First-principles data

barium titanium tin selenide Ba<sub>2</sub>TiSnSe<sub>6</sub> (P4/mmm, no. 123) by RPBE (remark: doubtful) → density of electronic states g(E) within roughly 0.2 eV on either side of the Fermi level 0.406 states/eV per atom
cobalt nickel silicide CoNi<sub>3</sub>Si<sub>4</sub> (Pm, no. 6), under biaxial strain of +4.5% in the (010) plane, other dimensions fixed by PBEsol → density of electronic states g(E) within roughly 0.2 eV on either side of the Fermi level 0.323 states/eV per atom, strain energy 53.78 meV per atom, average in-plane stress (tensile positive) 14.72 GPa
vanadium sulfide VS<sub>2</sub>, two-dimensional structure, uniaxial ΔL/L<sub>0</sub> = -1.5% along the in-plane direction orthogonal to a shortest lattice vector by RPBE → density of electronic states g(E) within roughly 0.2 eV on either side of the Fermi level 0.313 states/eV per atom, spin polarization around the Fermi energy -4.93 %, largest atomic spin magnetic moment 0.865 μB
Zr<sub>2</sub>Nb<sub>3</sub>CN<sub>4</sub> (Immm, no. 71), under biaxial strain of -3% in the (001) plane, other dimensions fixed by PBE (remark: doubtful: the k-mesh, or the interpolation on it, may be too coarse) → density of electronic states g(E) within roughly 0.2 eV on either side of the Fermi level 0.387 states/eV per atom
Hf<sub>2</sub>S<sub>3</sub>Te (P3m1, no. 156) by r²SCAN+rVV10 → density of electronic states g(E) within roughly 0.2 eV on either side of the Fermi level 0.177 states/eV per atom
tungsten platinum selenide WPtSe<sub>4</sub> (P2/m, no. 10), under 1 GPa pressure by optB88-vdW → density of electronic states g(E) within roughly 0.2 eV on either side of the Fermi level 0.547 states/eV per atom
SnW<sub>2</sub>S<sub>3</sub>Se<sub>3</sub>, two-dimensional structure by rVV10 → density of electronic states g(E) within roughly 0.2 eV on either side of the Fermi level 0.529 states/eV per atom
ruthenium silicide RuSi<sub>2</sub> (Fm-3m, no. 225) by rSCAN → density of electronic states g(E) within roughly 0.2 eV on either side of the Fermi level 0.697 states/eV per atom, mean magnitude of the group velocity on the Fermi surface 5.978 10⁵ m/s
platinum nickel germanide PtNi<sub>3</sub>Ge<sub>4</sub> (Pm, no. 6), biaxially strained by +1% in the (100) plane by PBEsol → density of electronic states g(E) within roughly 0.2 eV on either side of the Fermi level 0.377 states/eV per atom
intermetallic Au<sub>2</sub>CuInSn<sub>4</sub> (P2/m, no. 10), [100] axis strained uniaxially by +2.25% by r2SCAN → density of electronic states g(E) within roughly 0.2 eV on either side of the Fermi level 0.408 states/eV per atom, strain energy 1.944 meV per atom, longitudinal stress in uniaxial tension (+) or compression (−) 1.211 GPa
NbMoSe2Te2 (P-6m2), -2% biaxial strain in the (0001) plane by optB88-vdW → density of electronic states g(E) within roughly 0.2 eV on either side of the Fermi level 0.646 states/eV per atom, strain energy 9.982 meV per atom, average in-plane stress (tensile positive) -3.288 GPa
lanthanum iridium gold silicide La<sub>2</sub>IrAuSi<sub>2</sub> (Imm2, no. 44), +3% uniaxial deformation along [100], cell otherwise fixed by optB88-vdW → density of electronic states g(E) within roughly 0.2 eV on either side of the Fermi level 0.660 states/eV per atom
Ga<sub>3</sub>NPAs (P3m1, no. 156) by LDA → density of electronic states g(E) within roughly 0.2 eV on either side of the Fermi level 0.089 states/eV per atom
In2B2P3Sb (Amm2) by PBEsol → density of electronic states g(E) within roughly 0.2 eV on either side of the Fermi level 0.319 states/eV per atom
NaTi2CAs (P4mm), on the lattice of NaTi2CP by WC (remark: doubtful) → density of electronic states g(E) within roughly 0.2 eV on either side of the Fermi level 0.421 states/eV per atom
silver indium tantalum oxide Ag<sub>2</sub>InTaO<sub>5</sub> (P4mm, no. 99), under 5 GPa pressure by SCAN → density of electronic states g(E) within roughly 0.2 eV on either side of the Fermi level 0.028 states/eV per atom
zirconium silver silicide ZrAgSi<sub>2</sub> (P4/nmm, no. 129), shear strain of +5.4% between the [110] and [001] directions by TPSS → density of electronic states g(E) within roughly 0.2 eV on either side of the Fermi level 0.400 states/eV per atom
Nb<sub>4</sub>AsP<sub>3</sub> (Pmm2, no. 25), biaxially strained by -2% in the (001) plane by LDA → density of electronic states g(E) within roughly 0.2 eV on either side of the Fermi level 0.192 states/eV per atom
CdCuO2 (P4/mmm) by PBEsol → density of electronic states g(E) within roughly 0.2 eV on either side of the Fermi level 0.582 states/eV per atom, mean magnitude of the group velocity on the Fermi surface 3.526 10⁵ m/s, arithmetic mean of the Voigt and Reuss shear moduli 39.57 GPa, Young's modulus E in the Hill approximation 109.8 GPa, elastic stiffness constant C<sub>11</sub> 218.3 GPa, elastic stiffness constant C<sub>12</sub> 130.3 GPa
L10 MnGa (P4/mmm), +0.5% biaxial strain in the (001) plane by LAK → density of electronic states g(E) within roughly 0.2 eV on either side of the Fermi level 0.556 states/eV per atom, mean magnitude of the group velocity on the Fermi surface 5.023 10⁵ m/s, spin polarization around the Fermi energy -9.95 %, largest atomic spin magnetic moment 3.047 μB
BaFe2PbO6 (P4/mmm), -2.4% biaxial strain in the (001) plane, other dimensions held by RPBE → density of electronic states g(E) within roughly 0.2 eV on either side of the Fermi level 0.267 states/eV per atom, spin polarization around the Fermi energy -7.71 %, largest atomic spin magnetic moment 2.768 μB
A15 Nb<sub>3</sub>Rh by WC → density of electronic states g(E) within roughly 0.2 eV on either side of the Fermi level 0.776 states/eV per atom
Nb3Mo3AgAl (Pmm2), +2.4% uniaxial strain along [010] by WC → density of electronic states g(E) within roughly 0.2 eV on either side of the Fermi level 1.080 states/eV per atom
Ni<sub>2</sub>AsSb (P-6m2, no. 187) by PBE → density of electronic states g(E) within roughly 0.2 eV on either side of the Fermi level 0.515 states/eV per atom, mean magnitude of the group velocity on the Fermi surface 5.880 10⁵ m/s